| Compound | Symmetry | Case | Method | Remark | Result |
|---|---|---|---|---|---|
| NiCu2 | #12 | - | DFT (LDA) | doubtful: it includes the strain energy of another functional's geometry | E_f 0.1 eV per atom |
| HfWO4(100) surface | #65 | d_slab = 6.8 Å | DFT-PBEsol | - | electronic density of states near the Fermi level (within about 0.2 eV) 0.311 states/eV per atom |